Q: What does transition-state theory on rev-vdW-DF2//r²SCAN+rVV10 give for the reaction H* + H* → H2(g) (recombinative desorption) at the two atoms of one dimer (Si-H and Ge-H) on otherwise clean Si0.5Ge0.5(001)-2×1, strained to the lattice of Si (−2.0%) (2.36 nm² cell) (remark: r2SCAN+rVV10 missed its lab check on barriers; a higher saddle may lie on the way; one random arrangement of the alloy; other bonds change too; the reference surface relaxed to a lower form; the surface rearranged as it relaxed)?
A: The log10 of the rate constant in s⁻¹ at 400 °C is 0.1, the log10 of the rate constant in s⁻¹ at 600 °C is 3.2, the log10 of the rate constant in s⁻¹ at 800 °C is 5.2 and the log10 of the rate constant in s⁻¹ at 1000 °C is 6.5.

Task: estimate the transition-state theory on RPBE//r²SCAN+rVV10 result for the reaction O-Ta(NMe2)4* + H → O-Ta(NMe2)3* + HNMe2 (ligand's removal by a hydrogen atom; following O-H* + Ta(NMe2)5 → O-Ta(NMe2)4* + HNMe2; the grafted Ta is bonded to one O of the surface) on α-cristobalite SiO2(101) with 4.9 single silanols per nm² (1.63 nm² cell) (remark: not checked against measurements; an electron probably moves on adsorption; the surface has already gained unpaired spins).
Answer: log k (base 10, s⁻¹) referenced to the adsorbed state, T = 100 °C 8.4, log k (base 10, s⁻¹) referenced to the adsorbed state, T = 200 °C 9.5, log k (base 10, s⁻¹) referenced to the adsorbed state, T = 300 °C 10.2 and log k (base 10, s⁻¹) referenced to the adsorbed state, T = 400 °C 10.6